Calculated properties

r²SCAN run on cubic Mg3Zr [Pm-3m] finished: Re(ε) at 633 nm = 0.07, ε″(633 nm) = 14
r²SCAN run on ScHfFe4 [F-43m] finished: Re(ε) at 633 nm = -1.8, ε″(633 nm) = 32
r²SCAN run on monoclinic ScZr5P6 [C2/m] finished: Re(ε) at 633 nm = 1.6, ε″(633 nm) = 7.8
r²SCAN run on rhombohedral Pt3AuB [R-3m] finished: Re(ε) at 633 nm = -6.5, ε″(633 nm) = 14
r²SCAN run on trigonal Y2Cu6Zn [P-3m1] finished: Re(ε) at 633 nm = -12, ε″(633 nm) = 13
r²SCAN run on MgAg2Au [P4/mmm] finished: Re(ε) at 633 nm = -21, ε″(633 nm) = 9.1
r2SCAN+rVV10 run on tetragonal GdZrSb [I4/mmm] finished: Re(ε) at 633 nm = 2.4, ε″(633 nm) = 13
r²SCAN run on tetragonal V2AuSn [I4/mmm] finished: Re(ε) at 633 nm = 12, ε″(633 nm) = 23
r²SCAN run on tetragonal La2Pd4Zn3Ga [P-4m2] finished: Re(ε) at 633 nm = -6.3, ε″(633 nm) = 14
r²SCAN run on tetragonal Hf2Ru3Al [P4/mmm] finished: Re(ε) at 633 nm = 12, ε″(633 nm) = 16
r²SCAN run on tetragonal Mg4InBi [P4/mmm] finished: Re(ε) at 633 nm = 27, ε″(633 nm) = 22
r²SCAN run on orthorhombic BaCaGa4 [Immm] finished: Re(ε) at 633 nm = -2.3, ε″(633 nm) = 11
r²SCAN run on tetragonal SrMgAuGe2 [I-4m2] finished: Re(ε) at 633 nm = 1.7, ε″(633 nm) = 15
r²SCAN run on monoclinic CuAgGa [C2/m] finished: Re(ε) at 633 nm = -15, ε″(633 nm) = 16
r²SCAN run on monoclinic ZrTiNb4 [P2/m] finished: Re(ε) at 633 nm = -9.9, ε″(633 nm) = 20
r²SCAN run on orthorhombic Ba2Ag5Ga5 [Amm2] finished: Re(ε) at 633 nm = -7.2, ε″(633 nm) = 23
r²SCAN run on tetragonal LaRhAsN [P4/nmm] finished: Re(ε) at 633 nm = 6.9, ε″(633 nm) = 7.2
r²SCAN run on monoclinic CuZnP [C2] finished: Re(ε) at 633 nm = 22, ε″(633 nm) = 12
r²SCAN run on tetragonal Ir2HfGa [P4/mmm] finished: Re(ε) at 633 nm = 7.5, ε″(633 nm) = 14
r²SCAN run on rhombohedral Ta2Al4C5 [R-3m] finished: Re(ε) at 633 nm = 10, ε″(633 nm) = 5.0
r2SCAN+rVV10 run on hexagonal Te2Se [P63/mmc] finished: Re(ε) at 633 nm = -32, ε″(633 nm) = 21
r²SCAN run on RhPd5In6 [Cmmm] finished: Re(ε) at 633 nm = -2.4, ε″(633 nm) = 5.2
r²SCAN run on CaAg2Ga3 [P6/mmm] finished: Re(ε) at 633 nm = -9.9, ε″(633 nm) = 11
r²SCAN run on cubic NbCo4Ni [F-43m] finished: Re(ε) at 633 nm = 5.2, ε″(633 nm) = 27